DFT results

We ran r²SCAN with HSE06 band edges on N on Al's site in Ga3AlN4 (space group Cm) (in the growth that favours it most) and found that its defect formation energy ΔHD,q (q = +2, EF = EV) is 6.62 eV, its defect formation energy ΔHD,q (q = +1, EF = EV) is 7.15 eV, its defect formation energy ΔHD,q (q = 0, EF = EV) is 9.15 eV, its defect formation energy ΔHD,q (q = -1, EF = EV) is 11.39 eV and its defect formation energy ΔHD,q (q = -2, EF = EV) is 14.95 eV.